{"formula": "LiAuSb", "sg": "F4̄3m, #216", "xc": "r²SCAN", "resistivity at 300 K of a square wire 8 nm wide in r2SCAN [μΩ cm]": 24.2}
{"formula": "LaNiSi₃", "sg": "I4mm, #107", "xc": "r²SCAN", "resistivity at 300 K of a square wire 8 nm wide in r2SCAN [μΩ cm]": 23.3}
{"formula": "Mg2HgIn", "sg": "P4/mmm", "xc": "r²SCAN", "resistivity at 300 K of a square wire 8 nm wide in r2SCAN [μΩ cm]": 14.1}
{"formula": "ScBH", "sg": "R3̄m, #166", "xc": "r²SCAN", "resistivity at 300 K of a square wire 8 nm wide in r2SCAN [μΩ cm]": 32.9}
{"formula": "L10 PdZn", "xc": "r²SCAN", "resistivity at 300 K of a square wire 8 nm wide in r2SCAN [μΩ cm]": 12.1}
{"formula": "Sc₂NS", "sg": "P6₃/mmc, #194", "xc": "r²SCAN", "resistivity at 300 K of a square wire 8 nm wide in r2SCAN [μΩ cm]": 28.2}
{"formula": "ZrCuSiP", "sg": "P4/nmm, #129", "xc": "r²SCAN", "resistivity at 300 K of a square wire 8 nm wide in r2SCAN [μΩ cm]": 49.1}
{"formula": "Mg₂Cu₂GeSi", "sg": "P4mm, #99", "xc": "r²SCAN", "resistivity at 300 K of a square wire 8 nm wide in r2SCAN [μΩ cm]": 18.5}
{"formula": "Pd₅Tl₃Se₂", "sg": "I4/mmm, #139", "xc": "r²SCAN", "resistivity at 300 K of a square wire 8 nm wide in r2SCAN [μΩ cm]": 47.9}
{"formula": "Ti3N2", "sg": "Immm", "xc": "r²SCAN", "resistivity at 300 K of a square wire 8 nm wide in r2SCAN [μΩ cm]": 21.9}
{"formula": "NiGaSb", "sg": "F4̄3m, #216", "xc": "r²SCAN", "resistivity at 300 K of a square wire 8 nm wide in r2SCAN [μΩ cm]": 20.5}
{"formula": "NaGa₄", "sg": "I4/mmm, #139", "xc": "r²SCAN", "resistivity at 300 K of a square wire 8 nm wide in r2SCAN [μΩ cm]": 26.5}
{"formula": "CaRu₂P₂", "sg": "I4/mmm, #139", "xc": "r²SCAN", "resistivity at 300 K of a square wire 8 nm wide in r2SCAN [μΩ cm]": 33.3}
{"formula": "Li₂MgAu", "sg": "F4̄3m, #216", "xc": "r²SCAN", "resistivity at 300 K of a square wire 8 nm wide in r2SCAN [μΩ cm]": 24.1}
{"formula": "BaNi₂Si", "sg": "P6₃/mmc, #194", "xc": "r²SCAN", "resistivity at 300 K of a square wire 8 nm wide in r2SCAN [μΩ cm]": 19.9}
{"formula": "RbCo₂P₂", "sg": "I4/mmm, #139", "xc": "r²SCAN", "resistivity at 300 K of a square wire 8 nm wide in r2SCAN [μΩ cm]": 23.2}
{"formula": "Ba₂RhH₆", "sg": "Fm3̄m, #225", "xc": "r²SCAN", "resistivity at 300 K of a square wire 8 nm wide in r2SCAN [μΩ cm]": 46.6}
{"formula": "Li₄PdH₄", "sg": "I4/mmm, #139", "xc": "r²SCAN", "resistivity at 300 K of a square wire 8 nm wide in r2SCAN [μΩ cm]": 36.5}
{"formula": "Li₄PdPt₃H₄", "sg": "P4/mmm, #123", "xc": "r²SCAN", "resistivity at 300 K of a square wire 8 nm wide in r2SCAN [μΩ cm]": 4.8}
{"formula": "Li2PdAg3", "sg": "P-3m1", "xc": "r²SCAN", "resistivity at 300 K of a square wire 8 nm wide in r2SCAN [μΩ cm]": 7.1}
{"formula": "Ni₃InGaS₂", "sg": "R3̄m, #166", "xc": "r²SCAN", "resistivity at 300 K of a square wire 8 nm wide in r2SCAN [μΩ cm]": 47.2}
{"formula": "MoTc₂Al", "sg": "Fm3̄m, #225", "xc": "r²SCAN", "resistivity at 300 K of a square wire 8 nm wide in r2SCAN [μΩ cm]": 27.4}
{"formula": "La₂Al₂I", "sg": "P6₃/mmc, #194", "xc": "r²SCAN", "resistivity at 300 K of a square wire 8 nm wide in r2SCAN [μΩ cm]": 40.3}
{"formula": "cubic perovskite CaNiH₃", "xc": "r²SCAN", "resistivity at 300 K of a square wire 8 nm wide in r2SCAN [μΩ cm]": 5.9}